First-principles data

orthorhombic TiSi2 (Fddd), interstitial vanadium diffusion, axes labelled in order of increasing length, a to c / RPBE on r2SCAN geometries (remark: not checked against measurements) / migration barrier (in all three dimensions): 0.61 eV / solution energy at the highest saddle (against bulk V): 3.12 eV
diffusion of the pair of substitutional Sn and a vacancy on Si sites along the (211) twin boundary in C11b MoSi2 / PBEsol (remark: not checked against measurements) / migration barrier (along [1-20]): 2.24 eV / migration barrier (along [21-5]): 2.24 eV / migration barrier in the easiest direction minus the bulk's: 1.38 eV
NbN (P-6m2), Be migration by the vacancy mechanism, on Nb's site, paired with a vacancy of Nb / optB86b-vdW on r2SCAN geometries (remark: not checked against measurements; activation energies built on it missed their lab check) / migration barrier (within the (001) plane): 2.86 eV / upper bound on the migration barrier (in all three dimensions): 2.96 eV / top of the highest hop in which the guest moves (above the lowest guest-vacancy pair): 0.85 eV
cubic RuAl (Pm-3m), germanium diffusing by the vacancy mechanism, starting from Ge_Ru + V_Ru, lowest-energy pair with Ge moved to the Al site / PBEsol on r2SCAN geometries (remark: not checked against measurements; an upper bound; activation energies built on it missed their lab check) / migration barrier (in all three dimensions): 2.39 eV / top of the highest hop in which the guest moves (above the lowest guest-vacancy pair): 1.72 eV